Crystal, Case, Functional, Remark, Etch product desorption energy [eV]
β-ZrF4(100) decorated with a single ZrF4 unit, "reaction Zr(OCH3)2* + 2 F* → ZrF2(OCH3)2(g) at the added Zr atom (originally bonded to 6 F), 1.54 nm² supercell", rev-vdW-DF2//r2SCAN+rVV10, not checked against measurements, 1.98
SnF4(001), "reaction Sn(N2H4)2* + 4 F* → Sn vacancy + SnF4(N2H4)2(g) at a top Sn atom (originally bonded to 6 F), 1.65 nm² cell", HSE06-D3(BJ)//r2SCAN+rVV10, not checked against measurements, 4.25
non-crystalline HfOF2, "reaction Hf(NH3)2* + 4 F* → Hf vacancy + HfF4(NH3)2(g) at a top Hf atom (originally bonded to 6 F), 1.39 nm² supercell", r2SCAN+rVV10, not checked against measurements; a state may be metastable; one site of one small amorphous model, 3.84
δ-ZnCl2(100), "reaction Zn(SMe2)* + 2 Cl* → Zn vacancy + ZnCl2(SMe2)(g) at a top Zn atom (originally bonded to 4 Cl), 1.82 nm² cell", rev-vdW-DF2//r2SCAN+rVV10, not checked against measurements, 2.15
6-coordinate surface site on α-AlF3(01-12), "reaction AlH2* + F* → Al vacancy + AlH2F(g) at a top Al atom (originally bonded to 6 F), 1.92 nm² supercell", r2SCAN+rVV10, not checked against measurements, 4.89
"fluorinated monoclinic HfO2(-111), with 18.3 F per nm²", "reaction Hf(PMe3)* + 4 F* → Hf vacancy + HfF4(PMe3)(g) at a top Hf atom (originally bonded to 6 F; already out on the surface, 6.3 Å from its lattice site), in a rebuilt form of the surface, 1.31 nm² cell", rev-vdW-DF2//r2SCAN+rVV10, "not checked against measurements; a state may be metastable; the surface has many rebuilt forms, and lower ones may exist; the surface is metastable, as it has a lower form", 2.64
fluorinated anatase TiO2(101) at 10.3 F/nm², "reaction Ti(HCOO)* + 3 F* → Ti vacancy + TiF3(HCOO)(g) at a top Ti atom (originally bonded to 4 O and 2 F), 1.16 nm² supercell", rev-vdW-DF2//r2SCAN+rVV10, not checked against measurements, 2.87
"fluorinated bixbyite Y2O3(111), F areal density 3.1 × 10¹⁴ cm⁻²", "reaction YH3* → Y vacancy + YH3(g) at a top Y atom (originally bonded to 3 O and 3 F), 1.94 nm² supercell", HSE06-D3(BJ)//r2SCAN+rVV10, not checked against measurements, 8.78